{"compound": "CH3 on O/Mo(110) at an O precoverage of 8.0 atoms/nm²", "system": "surface cell area 1.12 nm²", "method": "RPBE//rev-vdW-DF2", "remark": "the same calculation in rev-vdW-DF2 missed its lab check on clean surfaces", "E_ads (negative if bound) [eV]": -1.58, "weakening of adsorption relative to the clean surface (positive if weaker) [eV]": 0.46}
{"compound": "SiMe4 adsorbed on bare MgO(100)", "system": "molecular adsorption, coverage 0.71 nm⁻²", "method": "rev-vdW-DF2//r²SCAN+rVV10", "remark": "not checked against measurements", "adsorption energy E_ads (negative = exothermic) [eV]": -0.32}
{"compound": "Al(CH3)2Cl adsorbed on Al-terminated θ-CuAl2(001) precovered with 1.1 iPr-amd per nm²", "system": "1.83 nm² cell, iPr-amd: N,N'-diisopropylacetamidinate", "method": "r²SCAN+rVV10//rev-vdW-DF2", "remark": "the same calculation in rev-vdW-DF2 missed its lab check on clean surfaces", "E_ads (negative if bound) [eV]": -1.48}
{"compound": "ZrCl4 adsorbed on bare 4H-SiC(11-20)", "system": "coverage 0.93 per nm², intact", "method": "RPBE-D3//r²SCAN+rVV10", "remark": "the same calculation in r2SCAN+rVV10 missed its lab check", "adsorption energy E_ads (negative = exothermic) [eV]": -2.75}
{"compound": "HI adsorbed on Si-terminated MnP-type RhSi(011) (axes b < a < c) precovered with 8.8 I per nm²", "system": "surface cell area 1.58 nm²", "method": "optB88-vdW//rev-vdW-DF2", "remark": "the same calculation in rev-vdW-DF2 missed its lab check on clean surfaces", "E_ads (negative if bound) [eV]": -0.38}
{"compound": "dimethylaminosilane on a bare NiO(100) slab", "system": "molecular adsorption, coverage 0.73 nm⁻²", "method": "RPBE-D3//r²SCAN+rVV10", "remark": "not checked against measurements; no Hubbard U", "adsorption energy E_ads (negative = exothermic) [eV]": -1.73}
{"compound": "RuCp2 adsorbed on bare β-Mo2N(001)", "system": "molecular adsorption, coverage 0.69 nm⁻²", "method": "r²SCAN+rVV10", "remark": "this method missed its lab check; partly dissociated, with a bond stretched by over 18%; the surface is metastable, as it has a lower form", "adsorption energy E_ads (negative = exothermic) [eV]": -2.60}
{"compound": "PH3 adsorbed on Si(111), with one OH on each top Si atom", "system": "coverage 0.87 per nm², intact", "method": "r²SCAN+rVV10", "remark": "not checked against measurements; an idealized termination", "adsorption energy E_ads (negative = exothermic) [eV]": -0.30}
{"compound": "Ru(chd)(CO)3 adsorbed on Ru(10-15) precovered with 5.9 O per nm²", "system": "1.69 nm² cell, chd: 1,3-cyclohexadiene", "method": "RPBE//rev-vdW-DF2", "remark": "the same calculation in rev-vdW-DF2 missed its lab check on clean surfaces; a ligand is bound by another atom than usual; the layer rearranges into a higher form than its reference, and a lower one may exist; an adsorbed state may be short-lived; the search may have missed a lower arrangement of the layer", "E_ads (negative if bound) [eV]": 0.22}
{"compound": "CH3F adsorbed on the Al-terminated Ni2Al3(10-11) surface", "method": "rev-vdW-DF2", "remark": "this method missed its lab check", "E_ads (negative if bound) [eV]": -0.36, "formation energy w.r.t. CH4(g) + HF(g) + H2(g) [eV]": 0.75}
{"compound": "SiHCl3 on Si-terminated NbSi2(10-12) with 5.2 I atoms per nm² preadsorbed", "system": "surface cell area 1.53 nm²", "method": "RPBE//rev-vdW-DF2", "remark": "the same calculation in rev-vdW-DF2 missed its lab check on clean surfaces; the surface itself rearranges", "E_ads (negative if bound) [eV]": 0.33}
{"compound": "IrF6 adsorbed on Si-terminated IrSi(011) (axes b < a < c) precovered with 5.1 F per nm²", "system": "surface cell area 1.57 nm²", "method": "r²SCAN+rVV10//rev-vdW-DF2", "remark": "the same calculation in rev-vdW-DF2 missed its lab check on clean surfaces; an adsorbed state may be short-lived", "E_ads (negative if bound) [eV]": -1.59}